First-principles data

## Ru (P63/mmc), dissolved K
DFT-r2SCAN results
remark: this method missed its lab check on differences between solutes
equilibrium activation enthalpy of vacancy-assisted diffusion, with its most stable site as the zero of energy: 3.90 eV

## elemental silver (Fm3̄m), Fe dissolved
DFT-r2SCAN results
remark: this method missed its lab check on differences between solutes
equilibrium activation enthalpy of vacancy-assisted diffusion, with its most stable site as the zero of energy: 1.52 eV

## osmium (P6₃/mmc), Sn dissolved
optB86b-vdW on r2SCAN geometries results
remark: the same calculation in r2SCAN missed its lab check on differences between solutes
equilibrium activation enthalpy of vacancy-assisted diffusion, with its most stable site as the zero of energy: 5.75 eV